Simulation summary

Crystal & Symmetry & System & Theory & Result \\
\hline
nickel gallium silicide Ni$_{14}$GaSi & #123 & - & r²SCAN with spin–orbit coupling & MCA constant 0.19 MJ/m³; E$_{MCA}$ 0.017 meV per magnetic atom; μ₀H_a 0.87 T; magnetic hardness parameter 0.88; theoretical maximum energy product 63 kJ/m³ \\
strontium hafnium oxide Sr$_{2}$Hf$_{7}$O$_{16}$ & #148 & free holes & HSE06 with spin–orbit coupling & maximum S²σ/τ at 900 K 19 ×10¹⁰ W/(m K² s) \\
RbAgMnCl5 & C2/c & - & r²SCAN+U+rVV10 shifted to the HSE06 gap & n(589 nm) 1.23 \\
Ta3FeAl2C & Fd-3m & - & r2SCAN & Néel temperature 250 K \\